Compound & Symmetry & System & Method & Remark & Seebeck coefficient α for a doping density of 1e+18/cm³ at 600 K [uV/K] & Seebeck coefficient α for a doping density of 1e+19/cm³ at 600 K [uV/K] & Seebeck coefficient α for a doping density of 1e+20/cm³ at 600 K [uV/K] & Seebeck coefficient α for a doping density of 1e+21/cm³ at 600 K [uV/K] \\
\hline
BS$_{3}$Tl & P2$_{1}$/c & hole carriers & r2SCAN with spin–orbit coupling & - & 651 & 453 & 259 & 95 \\
Ba2YInTe5 & Cmc21 & holes & HSE06 with spin–orbit coupling & - & 559 & 364 & 183 & 46 \\
O$_{6}$ScWY & P$\bar{3}$1c & mobile electrons & r2SCAN with spin–orbit coupling & - & -791 & -593 & -395 & -202 \\
CN$_{2}$O$_{2}$Y$_{2}$ & P$\bar{3}$m1 & hole carriers & HSE06 with spin–orbit coupling & - & 796 & 598 & 400 & 202 \\
AgInS$_{4}$Zr & Imma & mobile electrons & HSE06 with spin–orbit coupling & - & -478 & -284 & -124 & -78 \\
La$_{3}$O$_{6}$Sn & R$\bar{3}$ & hole carriers & r2SCAN with spin–orbit coupling & The holes are so heavy that they may hop rather than move in bands, which the calculation assumes & 750 & 551 & 352 & 141 \\
Ga$_{2}$Te$_{3}$ & Imm2 & mobile electrons & r2SCAN with spin–orbit coupling & The undoped crystal's own electrons and holes change the coefficient by 10 μV/K or more up to 10¹⁸ per cm³ at 600 K and up to 10¹⁹ at 900 K, and the second set's often at heavier doping and lower temperature too. Those values hang on the gap, and on giving electrons and holes the same relaxation time. r2SCAN usually makes a gap too narrow. HSE06 gives these bands a gap of 0.92 eV & -472 & -398 & -215 & -86 \\
O$_{2}$Si & P2$_{1}$/c & hole carriers & r2SCAN with spin–orbit coupling & - & 766 & 568 & 371 & 189 \\